{"formula": "KCdTl", "sg": "Imma, #74", "xc": "r2SCAN, from the optical spectrum", "plasma energy of the free electrons [eV]": 5.05}
{"formula": "HgMo6S8", "sg": "R-3", "xc": "r2SCAN, for the best-conducting or the mean polarisation", "remark": "above a zero of ε1 at 0.70 eV that is too damped to count", "energy of the lowest plasmon for the best-conducting or the mean polarisation [eV]": 22.08}
{"formula": "RbB2F7", "sg": "Cm, #8", "xc": "hybrid DFT (HSE06)", "theoretical least direct gap [eV]": 10.35}
{"formula": "HfZnAl2", "sg": "P4/mmm, #123", "xc": "DFT (PBEsol)", "phonon-limited resistivity at 300 K along the best direction [μΩ cm]": 5.67, "ratio of the highest to the lowest resistivity by direction": 1.21, "phonon-limited resistivity at 77 K by Ziman's formula [μΩ cm]": 0.81, "rise of the phonon-limited resistivity with temperature at 300 K [% per K]": 0.38, "Drude lifetime of the electrons at 300 K [fs]": 22.9, "plasma energy in PBEsol [eV]": 5.78}